First-principles data

* ZnGaSnSb3 (space group Imm2): r²SCAN + SOC (remark: The undoped crystal's own electrons and holes change the coefficient by 10 μV/K or more up to 10¹⁹ per cm³ at 300 K, up to 10²⁰ at 600 K and up to 10²⁰ at 900 K, and the second set's often at heavier doping and lower temperature too. Those values, of which some even have their sign reversed, hang on the gap, and on giving electrons and holes the same relaxation time. r2SCAN can close a real gap) undoped electrical conductivity over relaxation time at 300 K 0.88 ×10¹⁸ per Ω m s, undoped electrical conductivity over relaxation time at 600 K 3.5 ×10¹⁸ per Ω m s, undoped electrical conductivity over relaxation time at 900 K 7.4 ×10¹⁸ per Ω m s
* Bi2O2Se (space group I4/mmm), electrons: r²SCAN + SOC (remark: The undoped crystal's own electrons and holes change the coefficient by 10 μV/K or more up to 10¹⁸ per cm³ at 600 K and up to 10¹⁹ at 900 K, and the second set's often at heavier doping and lower temperature too. Those values hang on the gap, and on giving electrons and holes the same relaxation time. r2SCAN usually makes a gap too narrow. HSE06 gives these bands a gap of 0.82 eV) S (900 K, doping 1e+18 cm⁻³) -205 μV K⁻¹, S (900 K, doping 1e+19 cm⁻³) -264 μV K⁻¹, S (900 K, doping 1e+20 cm⁻³) -151 μV K⁻¹
* barium metasilicate (space group R-3m): r2SCAN root mean square displacement (RMSD) of oxygen atoms along a single axis at 0 K 5.2 pm, root mean square displacement (RMSD) of oxygen atoms along a single axis at 300 K 7.0 pm, root mean square displacement (RMSD) of silicon atoms along a single axis at 0 K 4.1 pm, root mean square displacement (RMSD) of silicon atoms along a single axis at 300 K 5.9 pm, root mean square displacement (RMSD) of barium atoms along a single axis at 0 K 3.3 pm, root mean square displacement (RMSD) of barium atoms along a single axis at 300 K 6.7 pm
* Er3GaS6 (space group Cmc2_1): r2SCAN (remark: signs depend on the cell's orientation) ionic contribution to the electro-optic coefficient r33 1.48 pm/V, ionic contribution to the electro-optic coefficient r23 -0.83 pm/V, ionic contribution to the electro-optic coefficient r42 -0.52 pm/V, ionic contribution to the electro-optic coefficient r13 -0.25 pm/V, ionic contribution to the electro-optic coefficient r51 -0.21 pm/V